formula  space group  system  method  remark  result
ordered In0.5Ga0.5As  -  In primary knock-on atom (PKA), CuAu-ordered zinc-blende lattice, recoiling atom coordinated by 4 As, 144-atom supercell at 0 K, launched along [1 0.68 -0.52] (62° from the nearest bonded neighbour), 1.3 Å impact parameter on the As atom 4.7 Å ahead  r2SCAN molecular dynamics  not checked against measurements  stored defect energy after relaxation (10.9 eV PKA) 4.80 eV; stored defect energy after relaxation (11.9 eV PKA) 4.92 eV
amorphous In-Ga-Zn-O (In:Ga:Zn = 5:1:6)  -  O atom (bonded to 3 In; to 4 In without the defect; 3.89 Å from the defect) at an O vacancy holding two H (charge +2; as one H on metal and a hydroxyl; the missing O was bonded to 1 In and 2 Zn; nearest metals Zn at 1.9 Å, Zn at 2.0 Å, In at 2.2 Å, Zn at 2.7 Å and Zn at 3.1 Å)  r²SCAN  not checked against measurements; a learned potential made the glass; without the cell's charged background, about 0.2 eV higher per unit of positive charge; with the core hole its sign may differ  initial-state O 1s core-level binding energy shift relative to the O average in the defect-free film -0.07 eV; O 1s binding energy shift in the initial-state approximation, relative to the same atom without the defect 0.07 eV
zinc-blende gallium phosphide  -  Zr atom occupying a Ga lattice site (Zr_Ga), most stable geometry for each charge state  DD-r2SCAN  not checked against measurements  trace of the relaxation volume tensor for q = -1, EF at the VBM 12.8 Å3; ΔV_rel (q = -1, EF = EC) 15.7 Å3; change in formation energy per unit tensile biaxial strain in the (001) plane for charge state -1 with the Fermi level at the valence band maximum -83 meV/%; linear coefficient of E_f(ε) for uniaxial stress in the [110] direction, ε > 0 in tension, charge state -1, εF at the VBM -41 meV/%
amorphous indium-gallium oxide (1:2 In:Ga)  -  O atom (neighbours Ga at 1.88 Å (which has 4 O), Ga at 2.01 Å (5 O), In at 2.16 Å (5 O), In at 2.45 Å (5 O); 1.63 Å from the defect) at an O vacancy (charge +2; the missing O was bonded to 2 In and 1 Ga; nearest metals In at 2.1 Å, Ga at 2.2 Å, In at 2.5 Å, In at 2.9 Å and In at 3.1 Å)  r²SCAN  not checked against measurements; a learned potential made the glass; includes a lasting rearrangement of the glass; without the cell's charged background, about 0.2 eV higher per unit of positive charge; with the core hole its sign may differ  initial-state O 1s core-level binding energy shift relative to the O average in the defect-free film 0.80 eV; O 1s binding energy shift in the initial-state approximation, relative to the same atom without the defect 0.76 eV
tetragonal rutile tin dioxide  -  Zn–H defect pair (Zn_Sn–H_i), most stable geometry for each charge state  HSEsol  not checked against measurements  trace of the relaxation volume tensor for q = -1, EF at the VBM 2.7 Å3; ΔV_rel (q = -1, EF = EC) -5.8 Å3; change in formation energy per unit tensile biaxial strain in the (001) plane for charge state -1 with the Fermi level at the valence band maximum -78 meV/%; rate of change of the formation energy with uniaxial-stress tensile strain along [100], q = -1, Fermi energy at the valence band edge, lowest value over orientations -19 meV/%; formation energy change per unit tensile strain under [100] uniaxial stress, highest value over orientations, q = -1, EF at the valence band maximum -12 meV/%
amorphous indium-gallium oxide (2:1 In:Ga)  -  hydroxyl's O at interstitial H (charge +1)  r2SCAN with a full core hole  such values missed their lab check; a learned potential made the glass; some sites include a lasting rearrangement of the glass  standard deviation (1σ) of the O K-edge absorption centroid shift over 33 sites 0.25 eV; O K-edge XAS centroid shift versus the same atom in the defect-free cell, averaged over 7 sites with 2 In neighbours 0.73 eV; site-averaged oxygen K-edge X-ray absorption centroid shift (4 sites bonded to 2 indium and 1 gallium atoms, each referenced to the same atom without the defect) 0.76 eV; O K-edge XAS centroid shift versus the same atom in the defect-free cell, averaged over 11 sites with 3 In neighbours 0.95 eV; site-averaged oxygen K-edge X-ray absorption centroid shift (3 sites bonded to 1 indium and 1 gallium atoms, each referenced to the same atom without the defect) 0.95 eV; site-averaged oxygen K-edge X-ray absorption centroid shift (7 sites bonded to 1 indium and 2 gallium atoms, each referenced to the same atom without the defect) 0.98 eV
zinc-blende ZnS  F-43m  Pb atom occupying a Zn lattice site (Pb_Zn), total spin moment of 1 μB in the +1 charge state and 0 μB in the 0 charge state  HSE  such barriers missed their lab check, and real ones can be far lower  electron capture barrier Eb (classical, CCD, initial charge state q = +1) 1.49 eV; electron capture barrier from Marcus theory (initial charge state +1) 1.86 eV; classical barrier for hole capture at charge state 0 (configuration-coordinate diagram) 0.43 eV; Marcus barrier for hole capture in charge state 0 0.29 eV
(CH3)3CN dissociation step Mo((CH3)3CN)2(N(CH3)2)2* → Mo((CH3)3CN)(N(CH3)2)2* + (CH3)3CN* on Mo(321), NH precoverage 9.0 nm⁻²  -  1.67 nm² of surface per periodic cell  rev-vdW-DF2  this method missed its lab check on clean surfaces' barriers; the barrier may be far too high, as the path may not begin at the reactant's lowest pose; the layer rearranges into a higher form than its reference, and a lower one may exist; the search may have missed a lower arrangement of the layer; DFT didn't follow the whole path; the clean surface's value is doubtful  transition-state energy relative to that on the clean surface, both referenced to the gas phase 4.83 eV